| compound | symmetry | method | remark | alloy formation enthalpy from the P3m1 parent compounds SnSi2C3 and SnGe2C3 [meV per atom] |
|---|---|---|---|---|
| Sn3SiGe5C9 | P31m | TPSS | doubtful: it includes the strain energy of another functional's geometry | -1.165 |